Computed values

MoTi$_2$C$_2$ (C2/m) was studied in linear response in r2SCAN, where its electron-phonon coupling λ equals 0.51.